We ran HSE06 on the (100) facet of GeSc2Te4 (I-4m2, No. 119) (film thickness 11.6 Å) and found that its E_surf is 0.18 J/m2.

When the (010) facet of GaAl2N3 (gallium aluminum nitride) (Cc, No. 9) (film thickness 14.1 Å) is calculated with PBEsol, the E_surf is 2.20 J/m2.

We ran LDA on the (100) facet of Ti-Pt compound TiPt7 (I4/mmm, No. 139) (film thickness 5.8 Å) and found that its density of states within about 0.2 eV of the Fermi energy is 1.111 states/eV per atom.

When the (10-10) facet of Ca-Au-Ag-Zn compound CaAu2AgZn2 (P-3m1, No. 164) (film thickness 7.7 Å) is calculated with r2SCAN (remark: doubtful), the density of states within about 0.2 eV of the Fermi energy is 0.285 states/eV per atom.

We ran r2SCAN on the Ag-Sc-In-Al compound AgScInAl (Pmmm, No. 47) and found that its cell volume per atom is 19.3 A^3/atom.

When the (100) surface of TiV3 (P4/nmm) (4.5 Å film) is calculated with PBEsol, the E_surf is 2.41 J/m2.

When the (100) facet of MgCdZn3Te5 (magnesium cadmium zinc telluride) (Imm2, No. 44) (film thickness 4.4 Å) is calculated with LDA, the E_vac − E_VBM is 5.54 eV.

When neutral H at an interstitial site (H_{i}) in ZrNbTe4 (zirconium niobium telluride) (P-3m1, No. 164) (relative to the pure elements, supercell of 24 atoms) is calculated with PET-MAD-S 1.6 (machine-learned potential) (remark: doubtful: it includes the strain energy of another functional's geometry), the formation enthalpy is 0.32 eV.